Computed values

Formula & Space group & Case & Theory & Remark & Result \\
\hline
amorphous oxide of In and Ga in the atomic ratio 1:2 & - & O atom (bonded to 2 In and 2 Ga; 3.69 Å from the defect) at an O vacancy (charge +2; the missing O was bonded to 1 In and 2 Ga; nearest metals Ga at 2.1 Å, In at 2.1 Å, Ga at 2.2 Å, Ga at 2.6 Å and Ga at 3.4 Å) & HSE06 on r2SCAN geometries & such values missed their lab check; a learned potential made the glass; the sign means little, as η is near 1 & quadrupole coupling C_Q of ¹⁷O -1.57 MHz \\
hydroxylated monoclinic ZrO2(-111), with 4.5 bridging OH per nm² & - & band of the O-H stretch of OH bonded to two Zr (one mode per cell) at the reacting site after the step O-H* + HfCl4 → O-HfCl3* + HCl, 1.3 nm² cell & DFT-PBEsol & not checked against measurements; the product may have lower forms; rough, from few k-points & infrared intensity (per cell, summed over both in-plane directions) 170 km/mol \\
reaction Ru(cymene)(tmm)* → Ru(cymene)* + tmm* on Ru(0001) precovered with 3.8 NH per nm² & - & 1.59 nm² cell, cymene: p-cymene, tmm: trimethylenemethane & optB88-vdW//rev-vdW-DF2 & the same calculation in rev-vdW-DF2 missed its lab check on clean surfaces' barriers; the path may rise further; only an estimate, as no saddle converged & activation barrier from the adsorbed reactant 1.29 eV; energy of the transition state relative to the gas-phase reactant 0.34 eV \\
3C-gallium phosphide & - & Ga-vacancy-assisted migration of Ga-site Zn, path: the lowest for long-range travel, charge -4 & DFT-PBEsol & the pair may not be bound; a rival form or path lies close; not checked against measurements & migration volume (positive if pressure raises the barrier) 0.9 Å³; slope of the migration barrier with tensile biaxial strain in the (001) plane (minimum over orientations) -48 meV/%; slope of the migration barrier with tensile biaxial strain in the (001) plane (maximum over orientations) 80 meV/%; slope of the migration barrier with tensile strain under uniaxial stress along [110] (minimum over orientations) -27 meV/%; slope of the migration barrier with tensile strain under uniaxial stress along [110] (maximum over orientations) 54 meV/% \\
diamond cubic Si & Fd-3m & Au on Si's site next to Ge on Si's site, charge +1, spin 1, about Cs symmetry, nucleus: Au with 3 Si at 2.43 Å and 1 Ge at 2.57 Å, part of the defect and with the most spin & DFT-HSE06 & transition-metal guests' couplings missed their lab check; the ground state is unsure; the orbital term is left out, and may be large & isotropic ¹⁹⁷Au hyperfine coupling a -41.0 MHz; axial ¹⁹⁷Au hyperfine coupling b (A∥ = a + 2b) -10.1 MHz \\
amorphous oxide of In and Zn in the atomic ratio 1:3 & - & Zn atom (bonded to 4 O; 3.82 Å from the defect) at an O vacancy (charge 0; the missing O was bonded to 2 In and 2 Zn; nearest metals In at 1.5 Å, In at 2.0 Å, Zn at 2.5 Å, Zn at 2.9 Å and Zn at 3.0 Å) & LAK on r2SCAN geometries & such values missed their lab check; a learned potential made the glass; includes a lasting rearrangement of the glass & quadrupole coupling C_Q of ⁶⁷Zn 15.3 MHz \\
lone S ad-atom directly on TaC(100), with no layer in between & - & - & r2SCAN+rVV10 & this method missed its lab check on barriers & hopping diffusion barrier in the easiest direction 0.481 eV \\
third intermediate (INT3) in the aqueous cleavage of the Si-O bond of Si(OH)F$_{2}$-OSi(OH)$_{3}$, a cluster model of SiO$_{2}$, by the H$_{2}$F$_{3}$⁻ anion & - & 3 further explicit waters, etchant at 1 mol/L, associative path; at this point: adduct & ωB97M-V/SMD//B3LYP-D4 & - & Si-O Wiberg bond order (bond to the leaving group) 0.57; intrinsic atomic orbital charge on the central Si 1.98 e; intrinsic atomic orbital charge on the leaving O -1.05 e \\